We ran ωB97X-D3(BJ) on the gas-phase protolysis Ga(CH3)3 + CH3CH2OH → Ga(CH3CH2O)(CH3)2 + CH4 and found that its length of the new gallium–oxygen bond in the first reaction product is 1.80 Å, its Mayer bond order of the new Ga-O bond in the first product is 1.03, its Hirshfeld charge of Ga in the first product is 0.56 e, its H–C internuclear separation for the new bond in the second-listed product is 1.10 Å and its Mayer bond order between the newly bonded H and C atoms in the second product is 1.00.